First-principles data

GGA-PBEsol predicts that Lu$_4$PN$_3$ (space group Pm$\bar{3}$m) (remark: doubtful) has a bulk modulus of 137 GPa. r²SCAN predicts that RuGe (space group Pm$\bar{3}$m) has a bulk modulus of 233 GPa. SevenNet-0 (machine-learned potential) predicts that trigonal Te (remark: doubtful: it relaxed to a cell whose proportions differ from the given one's by over 8%) has a bulk modulus of 3 GPa. Experiment gives it a bulk modulus of 23 GPa (298 K, isothermal). SevenNet-l3i5+D3(BJ) (machine-learned potential) gives InGa$_3$Se$_3$S (space group P3m1) a bulk modulus of 36 GPa. MACE-MPA-0 (machine-learned potential) predicts that Fe2CoNi (space group Cmmm) has a bulk modulus of 152 GPa. optB88-vdW predicts that GaAlBi$_2$ (space group P$\bar{4}$m2) has a bulk modulus of 36 GPa. PET-MAD-S 1.6 (machine-learned potential) predicts that Li$_2$CuN (space group P3m1) has a bulk modulus of 70 GPa. SevenNet-0 (machine-learned potential) predicts that Hg$_4$SSe$_3$ (space group Pm) has a bulk modulus of 43 GPa. PET-OMat-S (machine-learned potential) predicts that Sn$_3$Pb$_2$Si (space group Cm) has a bulk modulus of 35 GPa. PET-OMAD-S (machine-learned potential) predicts that In$_3$Ga$_3$AsSb$_5$ (space group Cm) has a bulk modulus of 47 GPa. GGA-PBEsol predicts that SiGe (space group R3) has a bulk modulus of 82 GPa. MEAM (force field) predicts that face-centered cubic Ti has a bulk modulus of 109 GPa. Experimentally, Ti (α (hcp), P63/mmc) has a bulk modulus of 105.1 GPa. PET-OMAD-S+D3(BJ) (machine-learned potential) gives ordered AlTe₀.₂₅Se₀.₂₅S₀.₅ (space group P3m1, trigonal) a bulk modulus of 37 GPa. PET-OMAD-S (machine-learned potential) gives B1 HfN a bulk modulus of 264 GPa. In the lab, HfN (Fm-3m) shows a bulk modulus of 306 GPa (rock salt). PET-OMAD-S (machine-learned potential) predicts that HfVSiGe (space group Pmm2) has a bulk modulus of 136 GPa. SevenNet-0 (machine-learned potential) predicts that PdNiGe2 (space group Pmn21) has a bulk modulus of 118 GPa.